At the r2SCAN level, InGaAlAs₃ (Cm) shows a ΔEf of -0.48 eV atom⁻¹. According to MACE-MPA-0 (machine-learned potential), Ba₂SnSbO₆ (Fm3̄m) has a ΔEf of -2.24 eV atom⁻¹. According to PBEsol, Li2Zn2AsP (Cm) has a ΔEf of -0.51 eV atom⁻¹. At the r2SCAN level, BSi₂Bi (I4̄2d) shows a ΔEf of 0.30 eV atom⁻¹. According to r2SCAN+SOC, HfTaSi (Ima2) has a ΔEf of -0.69 eV atom⁻¹. At the optB88-vdW level, In₂SnSTe₂ (P3m1) shows a ΔEf of -0.37 eV atom⁻¹. According to PBEsol, La₃YO₈ (Cm) has a ΔEf of -2.93 eV atom⁻¹. At the r2SCAN+rVV10 level, P₂S (P2₁/m) (remark: doubtful: it includes the strain energy of another functional's geometry) shows a ΔEf of -0.09 eV atom⁻¹. As measured, P4S2 (phase not stated) has a formation enthalpy of -104 kJ/mol (298 K). According to TPSS, SnMo₃Se₂Te₆ (P3m1) (remark: doubtful: it includes the strain energy of another functional's geometry) has a ΔEf of -0.24 eV atom⁻¹. At the HSE06 level, MgHg₃Te₄ (P4̄3m) shows a ΔEf of -0.46 eV atom⁻¹. According to AM05, InNiSn (P4₂/mmc) (remark: doubtful: it includes the strain energy of another functional's geometry) has a ΔEf of -0.08 eV atom⁻¹. According to PBEsol, Ba₂SrIn₂AsP₃ (Cm) has a ΔEf of -0.83 eV atom⁻¹. At the HSE06 level, NbMo2Cu (Ama2) shows a ΔEf of 0.21 eV atom⁻¹. According to PET-OMAD-S (machine-learned potential), InAl₄AsSb₄ (R3m) has a ΔEf of -0.14 eV atom⁻¹. At the r2SCAN level, IrNiCu (I4mm) shows a ΔEf of 0.12 eV atom⁻¹. At the r2SCAN+rVV10 level, Ba₂La₂AsP (Imma) shows a ΔEf of -1.05 eV atom⁻¹. According to PBEsol, MgBeZn4S6 (P3m1) has a ΔEf of -0.94 eV atom⁻¹. At the r2SCAN level, CdHgZn₂Te₄ (Cm) shows a ΔEf of -0.46 eV atom⁻¹. According to SCAN, Sn4STe3 (R-3m) has a ΔEf of -0.24 eV atom⁻¹. According to LDA, Li₅Pt (P4/mmm) (remark: doubtful: it includes the strain energy of another functional's geometry) has a ΔEf of -0.22 eV atom⁻¹. According to PET-OMAD-S (machine-learned potential), LiCu₃SSe (P3m1) has a ΔEf of -0.27 eV atom⁻¹. At the LDA level, GaGeSb (P-3m1) shows a ΔEf of -0.02 eV atom⁻¹. At the PBEsol level, LiPbSb (P4/nmm) shows a ΔEf of -0.31 eV atom⁻¹. At the r2SCAN level, Ga₄NP₂As (R3m) shows a ΔEf of -0.31 eV atom⁻¹.